Simulation summary

1. rhombohedral Sr4Se3 [R-3m, rhombohedral]: r²SCAN+rVV10 ε2^inter(3 eV) 0.30, ε2^inter(5 eV) 4.7